DFT results

According to MACE-MPA-0 (machine-learned potential), Al1 Co2 Fe1 (P4/mmm) has a modulus of rigidity (Hill average) of 97.16 GPa, a polycrystalline Young's modulus (Hill) of 249.0 GPa, a single-crystal elastic constant C11 of 334.2 GPa, a single-crystal elastic constant C12 of 90.38 GPa, a single-crystal elastic constant C13 of 152.2 GPa and a single-crystal elastic constant C33 of 251.0 GPa.